Calculations on amorphous Sn58Zn28Ga14 oxide with r2SCAN+rVV10 (remark: a learned potential made the glass) yield a density of 6.149 g/cm³, a Young's modulus of 121 GPa, a mean coordination of the cations of 5.27, a mean bond length of 2.028 Å and a formation energy of -1.75 eV/atom.

Calculations on amorphous hafnium aluminum titanium oxide (Hf₀.₇₇Al₀.₁₂Ti₀.₁₁O₁.₉₄) with r2SCAN+rVV10 (remark: a learned potential made the glass) yield a density of 8.297 g/cm³, a Young's modulus of 143 GPa, a mean coordination of the cations of 6.09, a mean bond length of 2.062 Å and a formation energy of -3.63 eV/atom.